Calculated properties

When an AB-type thermal ALD process for NiSi2 on Si-terminated NiSi2(111) (A = Ni(iPr-dad)2, B = Si3H8) (doses: 10 Pa for 2 s then 100 Pa for 10 s, with 5 s purges, iPr-dad: 1,4-diisopropyl-1,4-diazabutadiene) is calculated with a mean-field microkinetic model on rev-vdW-DF2 (worse than guessing on published processes) (remark: this model missed its lab check; growth from the precursor alone may be false; the model has no sink for the precursor's carbon, so any that stays limits growth; no growth of NiSi2, with solid SiC favoured; that may be false, as this functional puts deposition too far uphill), the net growth per cycle (GPC) of Ni at 100 °C is 0.00 atoms/nm², the net growth per cycle (GPC) of Si at 100 °C is 0.00 atoms/nm², the net growth per cycle (GPC) of Ni at 200 °C is 0.00 atoms/nm² and the net growth per cycle (GPC) of Si at 200 °C is 0.00 atoms/nm².